First-principles data

SnPtO4, Ge substituting for Sn in a sheet, 25% Ge by SCAN => electron affinity 5.15 eV
GaAl4As5 (100) in I-4m2, film 4.0 angstroms in thickness by DFT (PBEsol) => electron affinity 3.80 eV